{"compound": "P solute at the Rh(111)∥bcc-Ta(110) CSL interface", "system": "most stable solute site, one solute atom every 0.75 nm², 6:5 match of surface cells, rotated 19.5°, Ta strained -0.4% and -2.4% in-plane", "method": "r2SCAN", "remark": "an idealized interface, with no sites tried inside the Ta", "nearest Rh neighbor distance of the P solute [Å]": 2.30, "nearest Ta neighbor distance of the P solute [Å]": 2.49, "Q_Bader(P solute) [e]": -0.22, "volume of the Voronoi polyhedron around the P solute [Å^3]": 12.6}